Calculated properties

- monoclinic TiFe₂O₄ in C2/m, monoclinic: HSE06 theoretical energy gap 2.4 eV; vs experimental value: TiFe2O4 (Fd-3m): band gap = 2.2 eV
- monoclinic ZrY₂N₂S₂ in P2/m, monoclinic: r2SCAN+rVV10 theoretical energy gap 1.1 eV
- trigonal Ni₂Sb₂Te₅ in P3̄m1, trigonal: r2SCAN+rVV10 theoretical energy gap 0.0 eV
- orthorhombic CrPa₂Si₂ in Cmmm, orthorhombic: r2SCAN theoretical energy gap 0.0 eV
- monoclinic LaGeP₂ in P2₁/m, monoclinic: r2SCAN+rVV10 theoretical energy gap 0.0 eV
- triclinic Mn₂N₃H₅ in P1̄, triclinic: HSE06 theoretical energy gap 1.5 eV
- TaC in P63/mmc, no spin: r2SCAN theoretical energy gap 0.0 eV
- tetragonal SnPdFe₂ in I4/mmm, tetragonal: r2SCAN theoretical energy gap 0.0 eV
- triclinic WS₄ in P1̄, triclinic: r2SCAN+rVV10 theoretical energy gap 1.3 eV
- hexagonal MoLiAsS in P6₃mc, hexagonal: HSE06 theoretical energy gap 1.4 eV
- orthorhombic CuSe in Pmmn, orthorhombic, no spin: r2SCAN+rVV10 theoretical energy gap 0.0 eV
- cubic RuGdRbH₆ in F4̄3m, cubic: HSE06 theoretical energy gap 3.3 eV